Simulation summary

According to DFT-HSE06, Fe substituting for Nb in Ta2NbO6 [P42/mnm] (1 in 4) (remark: doubtful: the cells may be in different spin or electronic states, so their differences needn't come from the stated change) has a DOS near E_F (about ±0.4 eV) of 0.043 states/eV per atom.
At the DFT-HSE06 level, Sn_Al in HfCu2Al [P6_3/mmc] (substituted fraction x = 1/8) shows a DOS near E_F (about ±0.4 eV) of 0.263 states/eV per atom.
According to DFT-r2SCAN, Cu_Co (next to 12 Co) in IrCo7 [Fm-3m] (substituted fraction x = 1/28) has a DOS near E_F (about ±0.4 eV) of 0.753 states/eV per atom, a spin polarisation in the vicinity of the Fermi level of -62.50 %, a total spin moment per cell of 54.46 μB and a maximum local spin moment of 1.967 μB.
At the DFT-PBEsol level, a neutral He interstitial in Mg4Zn3 [P6/mmm] (42-atom cell) shows a DOS near E_F (about ±0.4 eV) of 0.314 states/eV per atom.
According to r2SCAN+D4, Ar_i× in AuAg [P-3m1] (periodic cell with 36 atoms) (remark: doubtful) has a DOS near E_F (about ±0.4 eV) of 0.294 states/eV per atom.
According to AM05, Nb9Ni2Pt16 [C2/m] (far configuration) has a DOS near E_F (about ±0.4 eV) of 0.597 states/eV per atom.
At the DFT-HSE06 level, Kr_i× in Ir2Al3 [P-3m1] (periodic cell with 45 atoms) shows a DOS near E_F (about ±0.4 eV) of 0.303 states/eV per atom.
According to DFT-PBEsol, Ta3IrRh2 [P4/mmm] has a DOS near E_F (about ±0.4 eV) of 0.752 states/eV per atom.